Crystal; Symmetry; Theory; Result
orthorhombic thallium cadmium sulfate; -; r2SCAN; "nearest neighbours (S–O) 1.47 Å; nearest neighbours (Cd–O) 2.24 Å; nearest neighbours (Tl–O) 2.73 Å"
CaSn₄; Cmcm; r2SCAN; "nearest neighbours (Sn–Sn) 2.91 Å; nearest neighbours (Ca–Sn) 3.36 Å"
Ga3Sn; Fm-3m; r2SCAN; "nearest neighbours (Ga–Ga) 3.00 Å; nearest neighbours (Ga–Sn) 3.00 Å"
Hf₂Zn₃Ga₃; Pmmm; r2SCAN; "nearest neighbours (Zn–Ga) 2.78 Å; nearest neighbours (Hf–Ga) 2.81 Å"
CeDyS3; Pnma; r2SCAN; "nearest neighbours (Dy–S) 2.74 Å; nearest neighbours (Ce–S) 2.83 Å"
YbBe₁₃; Fm-3c; r2SCAN; "nearest neighbours (Be–Be) 2.14 Å; nearest neighbours (Yb–Be) 2.99 Å"
SrAgIn₂; R-3m; r2SCAN; "nearest neighbours (Ag–In) 2.84 Å; nearest neighbours (Sr–In) 3.47 Å"
Pt₃Cu₃Ga₂; Pmmm; r2SCAN; "nearest neighbours (Cu–Cu) 2.61 Å; nearest neighbours (Pt–Cu) 2.63 Å; nearest neighbours (Pt–Ga) 2.64 Å"
SrPtSn₂; P2₁/m; r2SCAN; "nearest neighbours (Pt–Sn) 2.63 Å; nearest neighbours (Sr–Sn) 3.53 Å"
MgCu2Zn9; P6/mmm; r2SCAN; "nearest neighbours (Cu–Zn) 2.41 Å; nearest neighbours (Mg–Mg) 2.83 Å"
CuRhS2; R-3m; r2SCAN; "nearest neighbours (Cu–S) 2.13 Å; nearest neighbours (Rh–S) 2.37 Å"
U2ZrSe6; C2/m; r2SCAN+rVV10; "nearest neighbours (Zr–Se) 2.68 Å; nearest neighbours (U–Se) 2.82 Å"
Ca2RhAu; P4/mmm; r2SCAN; "nearest neighbours (Ca–Rh) 2.96 Å; nearest neighbours (Ca–Au) 3.12 Å"
CeCo₂Al₈; Pbam; r2SCAN; "nearest neighbours (Co–Al) 2.30 Å; nearest neighbours (Ce–Al) 3.11 Å"
LaTaN₂; R-3m; r2SCAN; "nearest neighbours (Ta–N) 2.18 Å; nearest neighbours (La–N) 2.62 Å"
Ca2MnN3; Cmce; r2SCAN; "nearest neighbours (Mn–N) 1.73 Å; nearest neighbours (Ca–N) 2.40 Å"